Computed values

formula  space group  case  theory  remark  result
clean Mo(110)  -  one impact of a neutral 5 eV F atom, launched straight down at a 0 K slab, toward a spot 0.1 Å from the highest Mo atom, on a line 0.10 Å from a top Mo and 1.47 Å from another Mo 2.1 Å below the top  r2SCAN molecular dynamics  one trajectory, not a mean  largest depth attained by F along the inward normal from the uppermost host atom (negative above it) -1.37 Å; minimum projectile–Mo distance along the trajectory 1.37 Å
reaction WCp2* → W(cyclo[CCHCHCHCH])(Cp)* + H* on W(110)  -  -  harmonic transition-state theory on optB88-vdW//rev-vdW-DF2  the same calculation in rev-vdW-DF2 missed its lab check on barriers  log10 of the forward rate constant in s⁻¹ at 200 °C 9.8; log10 of the forward rate constant in s⁻¹ at 300 °C 10.4; log10 of the forward rate constant in s⁻¹ at 400 °C 10.8; log₁₀(k_−1/s⁻¹), reverse step, per site with θ = 1 for each reacting adsorbate, T = 300 °C 2.7
amorphous SiBCN with 8 at.% H (Si28B24N54C8H10 model)  -  one N2 molecule, transition-state structure in one cell's limiting constriction, whose centre lies 1.69 Å from the nearest atom of the undistorted network, shortest contact 1.77 Å from guest N to host H  r2SCAN+rVV10  the glass is a bond-switching model; for the intact gas, which may also react with the glass; what the saddle joins is unconfirmed; the top is approximate, as no saddle converged  net charge of the molecule from Bader analysis -0.11 e; intramolecular bond distance 1.116 Å; maximum host-atom displacement 0.71 Å; deformation energy of the glass 0.28 eV
4H-SiC  P63mc  substitutional In on the Si site, 4H polytype, charge 0, spin 1/2, on the hexagonal site of Si, about C1 symmetry, nucleus: C with 4 Si at 1.88 to 1.89 Å, 5.93 Å from the atom with the most spin  HSE06  -  ¹³C hyperfine tensor eigenvalue with the smallest absolute value -0.98 MHz; intermediate-magnitude principal value of the ¹³C hyperfine tensor -1.07 MHz; ¹³C hyperfine tensor eigenvalue with the largest absolute value 26.0 MHz; part of the ¹³C hyperfine constant a_iso due to core-electron spin polarization -10.3 MHz
dissociation of adsorbed CH3C(CH3)O into adsorbed CH3C(CH2)O and H on Cu(111)  -  -  rev-vdW-DF2  not checked against measurements  ΔEr (each adsorbed species calculated separately) 0.29 eV
reaction Sc(N(CH3)2)3(g) + 3/2 [AlCl3]2(g) + 3 H2(g) → Al3Sc(s) + 3 HCN(g) + 3 CH4(g) + 9 HCl(g)  -  -  RPBE//rev-vdW-DF2  this method missed its lab check, putting depositions too far uphill  electronic energy of reaction 11.96 eV; reaction free energy at 200 °C with each gas at 1 bar 4.81 eV; reaction free energy at 300 °C with each gas at 1 bar 3.47 eV; reaction free energy at 400 °C with each gas at 1 bar 2.15 eV
reaction Co(CH2CHCH2)* + O* → Co* + CH2CHCH2O* on Co(0001)  -  -  r2SCAN+rVV10//rev-vdW-DF2  this method puts whole depositions too far uphill  ΔEr (each adsorbed species calculated separately) 0.49 eV
AlCl3* → AlCl2* + Cl* on Al/Rh-terminated RhAl(110)  -  -  harmonic transition-state theory on r2SCAN+rVV10//rev-vdW-DF2  the same calculation in rev-vdW-DF2 missed its lab check on barriers; it probably has a faster way to split  log10 of the forward rate constant in s⁻¹ at 200 °C 13.0; log10 of the forward rate constant in s⁻¹ at 300 °C 13.1; log10 of the forward rate constant in s⁻¹ at 400 °C 13.1; log₁₀(k_−1/s⁻¹), reverse step, per site with θ = 1 for each reacting adsorbate, T = 300 °C 11.2; reactive sticking coefficient at 300 °C (log10) 0.0
amorphous InGaZnO4 of low density (5.53 g/cm³)  -  Ga atom (bonded to 4 O; 3.00 Å from the defect) at interstitial H (charge +1; as a hydroxyl; nearest metals In at 2.6 Å, Zn at 2.7 Å, In at 2.8 Å, Ga at 3.0 Å and In at 3.1 Å)  r2SCAN  not checked against measurements; a learned potential made the glass; without the cell's charged background, about 0.2 eV higher per unit of positive charge; with the core hole its sign may differ  Ga 1s binding energy shift in the initial-state approximation, relative to the Ga mean in the pristine film 0.16 eV; change in the atom's initial-state Ga 1s binding energy on introducing the defect 0.05 eV
amorphous Al2O3 with 7.2 OH per 100 Å² of surface  -  reaction ZnEt2 → ZnEt* + Et* (ZnEt2 = diethylzinc), 1.11 nm² periodic slab, gas held at 10 Pa  transition-state theory on r2SCAN+rVV10  this method missed its lab check on sticking probabilities; a higher saddle may lie on the way; a lower path may exist; one patch of a glass that a learned potential made; other bonds change too; the slab has a lower form; with estimated vibrations  lg(A/s⁻¹) for the forward reaction of the adsorbed reactant, T = 250 °C 12.0; log10 of the rate constant from the adsorbed state in s⁻¹ at 250 °C 0.7
polar orthorhombic (Pca21) HfO2 with Ti on 18.8% of the cation sites  -  no applied stress, one quasirandom Hf26Ti6O64 supercell, single-domain homogeneous reversal, Pbcm-mediated, O crossing from one side of the cation planes to the other  r2SCAN+rVV10  this method missed its lab check; real films switch at far lower fields  ideal coercive field from the steepest point of the switching energy profile, forward 14.4 MV/cm; intrinsic coercive field for backward switching, from the steepest slope of the energy path 14.4 MV/cm
F_S point defect in suspended monolayer 1T-SnS2  -  -  HSE06  such values missed their lab check  (0/-1) CTL above the VBM 2.41 eV; (0/-1) CTL below the CBM 0.11 eV; Fermi-level position of the 0/-1 charge-state transition, with the vacuum level as zero -5.03 eV
interstitial H in amorphous In-Zn oxide (In:Zn = 1:3)  -  charge +1, as a hydroxyl whose O is bonded to Zn at 1.99 Å, Zn at 1.99 Å, Zn at 1.99 Å, with the next O 1.47 Å from H  r2SCAN  a learned potential made the glass; this method's wavenumbers just missed their lab check  harmonic O-H stretching frequency 2404 cm⁻¹; r(O–H) 1.033 Å; net Bader charge of H 0.63 e
beta-Si3N4  -  C at an interstitial site, charge -2, on the N site with 3 Si at 1.73 to 1.74 Å, atom: C with 1 N at 1.50 Å and 3 Si at 1.80 to 1.83 Å, part of the defect  PBEsol ΔSCF on r2SCAN geometries  such values missed their lab check  C 1s BE shift referenced to the carbon-on-silicon defect with charge 0 -6.79 eV
ZrAl3  Pm-3m  Al self-interstitial  PBEsol + transition-state theory with r2SCAN vibrations  the same calculation in r2SCAN missed its lab check on diffusion in compounds; the barrier is too low for transition-state theory  lg D of the migrating defect, D in cm² s⁻¹, 300 °C -3.0
Al-terminated θ-CuAl2(110) / 11 atomic planes of Ta-terminated rock-salt TaN(111) / Al-terminated θ-CuAl2(110) junction  -  stack listed bottom to top, 3:7:3 surface unit cells, maximum strain 2.1%, twist between close-packed rows of successive crystals 17° then 17°  LAK + Landauer transport  the same calculation in r2SCAN missed its lab check on sharp joins of pure metals; an idealized interface; may not be converged; a lower structure may exist  specific resistance 5.56 fΩ m²; mean electron reflection probability 83.0 %; Landauer conductance per unit area 0.1494 ×10¹⁵ S/m²
single Se atom on a freestanding h-BN monolayer with one N vacancy  -  the relaxed defect's two sides differ, and one is called the upper  r2SCAN+rVV10  barely checked against measurements  adsorption energy at the most favorable site (isolated-atom reference, positive if exothermic) 4.88 eV; energy relative to an adatom on the pristine sheet (at its deepest site) -4.44 eV
monoclinic Hf0.5Zr0.5O2 (P21/c) alloyed with Sc and Ta at 12.5% and 12.5% of the metal sites, respectively  -  zero external stress, random alloy modelled by one Hf12Zr12Sc4Ta4O64 SQS  LDA  not checked against measurements  relative energy (polar Pca2_1 phase = 0) -46.8 meV per formula unit
CH3CH2CHC adsorbed on Al-terminated RuAl(100)  -  -  rev-vdW-DF2  -  minimum adsorbate–surface C–Al distance 1.94 Å; minimum adsorbate–surface C–Ru distance 2.20 Å; longest C-C bond length in the adsorbate 1.53 Å
amorphous SiO2 with 4.1 OH per nm²  -  reaction O-H* + Hf(OtBu)4 → O-Hf(OtBu)3* + tBuOH (Hf(OtBu)4 = tetrakis(tert-butoxo)hafnium) at a full inhibitor layer of bis(dimethylamino)dimethylsilane (bound by SiMe2(NMe2)2 + H* → SiC4H12N* + C2H7N; 2.1 per nm²), less one molecule per cell,, 1.45 nm² cell  optB88-vdW//r2SCAN+rVV10  not checked against measurements; one patch of a glass that a learned potential made; the reference layer relaxed to a lower form; the slab has a lower form  TS energy relative to separated reactants -0.93 eV; adsorbed-product state energy with respect to the isolated reactants -1.30 eV; energy of the separated products relative to the separated reactants -0.95 eV
tetragonal (P42/nmc) ZrO2 co-doped with 6.25 at.% Ba and 6.25 at.% W (cation basis)  -  zero external stress, random alloy modelled by one Zr28Ba2W2O64 SQS  r2SCAN+rVV10  not checked against measurements; the tetragonal cell is distorted, and is tetragonal only on average  Hill average of the bulk modulus, KH 180 GPa; shear modulus (Voigt–Reuss–Hill average) 45 GPa
fluorinated (10-10)-oriented wurtzite ZnO, fluorine areal density 11.9×10¹⁴ cm⁻²  -  reaction Zn* + F* + CH4(g) → Zn(CH3)* + HF(g) at a top Zn atom (originally bonded to 4 F and 1 O), cell area 1.34 nm²  RPBE//r2SCAN+rVV10  not checked against measurements; the surface is metastable, as it has a lower form  energy change on ligand uptake 1.26 eV
the gas-phase reaction Al(CH3CH(CH2)CH3)2(CH3O) → Al(CH3CH(CH2)CH3)(CH3CHCH2)(CH3O) + CH3  -  -  PBE0-D3(BJ)  not checked against measurements  298 K enthalpy of reaction 316.7 kJ mol⁻¹; reaction entropy at 298 K and 1 bar 177 J/(mol K)
AlN(10-10), with one NH2 on each top Al and one H on each top N  -  Al atom (in C2H6Al; bonded to 2 C, and to 2 N of the surface) of the adsorbed product of the step N-H* + AlMe3 → N-AlMe2* + CH4, coverage 1.08 per nm²  r2SCAN ΔSCF on r2SCAN+rVV10 geometries  its lab check passed, but had no case like this; its calibration, in a metal, may not carry over; the product may have lower forms  aluminum 2p3/2 ionisation energy referred to the adsorbate-free surface's vacuum level after calibration against a single measured line 77.20 eV